Simulation summary

With r2SCAN meta-GGA, we obtain for Al2PbZrO6 (R3) a crystallographic density D_x of 6.908 g/cc, a ⟨d_NN⟩ of 1.975 angstrom, an a of 5.270 angstrom, a lattice constant c of 13.44 angstrom and an avg. NN distance at the Al site (6 neighbors) of 1.944 angstrom.

With DFT-LDA, we obtain for TaW2S4Se2 (P3m1) (+0.75% biaxial strain in the (0001) plane) a DOS near E_F (about ±0.2 eV) of 0.293 states/eV per atom.

Calculations on L12 Pt3Sn (uniaxial strain ∥ [111]: +2%, transverse dimensions constant) with HSE12s yield a DOS near E_F (about ±0.2 eV) of 0.230 states/eV per atom, a mean Fermi velocity ⟨v_F⟩ of 3.880 10⁵ m/s, a total energy per atom referenced to zero strain of 6.674 meV/atom and a tension-positive uniaxial stress of 6.433 GPa.

Calculations on LiCoSe2 (R-3m) with HSE03 yield an average volume per atom of 16.8 Å³ per atom.